First-principles data

magnesium cobalt manganese oxide (Mg$_{2}$CoMnO$_{4}$) (Cmmm) / r2SCAN+U / magnetic moment: 0.00 μB per atom
TiBrCl (C2/m) / r2SCAN / magnetic moment: 0.00 μB per atom
Ca-Ag-Sn compound CaAgSn (P-6m2) / r2SCAN / magnetic moment: 0.00 μB per atom
lithium gold oxide (Li$_{5}$AuO$_{4}$) (Fddd) / r2SCAN / magnetic moment: 0.00 μB per atom
cesium cadmium selenide (CsCd$_{2}$Se$_{3}$) (P1) / r2SCAN+rVV10 / magnetic moment: 0.00 μB per atom
aluminum rhodium oxide (Al$_{3}$RhO$_{6}$) (C2) / r2SCAN+rVV10 / magnetic moment: 0.00 μB per atom
Ba$_{3}$Fe$_{8}$Ge$_{3}$As$_{5}$ (Amm2) / r2SCAN / magnetic moment: 0.00 μB per atom
Ag$_{2}$Te (silver telluride) (Cmcm) / PBE / magnetic moment: 0.00 μB per atom
barium zirconium oxide (Ba$_{6}$ZrO$_{8}$) (Fm-3m) / HSE06 / magnetic moment: 0.00 μB per atom
manganese iron fluoride (MnFeF$_{6}$) (C2/m) / r2SCAN+U / magnetic moment: 0.50 μB per atom
VP$_{2}$O$_{7}$ (Ama2) / PBE / magnetic moment: 0.10 μB per atom
Sr2ScAsO6 (Fm-3m) / HSE06 / magnetic moment: 0.00 μB per atom
OsB (osmium monoboride) (P-6m2) / r2SCAN / magnetic moment: 0.00 μB per atom
scandium zirconium germanide (ScZrGe) (Pnma) / r2SCAN / magnetic moment: 0.00 μB per atom
sodium cobalt manganese oxide (NaCoMn$_{2}$O$_{6}$) (Cm) / PBE / magnetic moment: 0.40 μB per atom
WBO$_{4}$ (I4$_{1}$/amd) / r2SCAN / magnetic moment: 0.00 μB per atom